Simulation summary

We ran hybrid DFT (HSE06) on interstitial hydrogen near the interface between amorphous HfO2 and the underlying amorphous SiO2 (0.4 Å into the amorphous SiO2 from interface 2, bonded to 1 O at charge +1, bonded to 1 Si at charge -1) (remark: one site in one model; a metastable level; the H stays a proton, with its electrons on the stack's own atoms; this method missed its lab check; includes rebonding) and found that its vertical trap level E_T − E_V(a-HfO2) for charge 0 → +1 is 3.17 eV, its E_relax after vertical transition (0 → +1) is 1.92 eV and its offset ΔQ of the potential energy minima in the configuration coordinate diagram, +1/0 is 9.6 amu^½ Å. When O vacancy in the vicinity of the a-Al2O3/a-HfO2 interface (1.9 Å into the amorphous Al2O3 from interface 2, at a site bonded to 3 Al + 1 Hf) is calculated with hybrid DFT (HSE06) (remark: one site in one model; a metastable level; not converged with the cell's size; this method missed its lab check; includes rebonding), the vertical trap level E_T − E_V(a-HfO2) for charge +1 → 0 is 5.59 eV, the E_relax after vertical transition (+1 → 0) is 2.51 eV, the vertical trap level E_T − E_V(a-HfO2) for charge 0 → +1 is 1.21 eV, the E_relax after vertical transition (0 → +1) is 1.87 eV and the offset ΔQ of the potential energy minima in the configuration coordinate diagram, +1/0 is 15.3 amu^½ Å.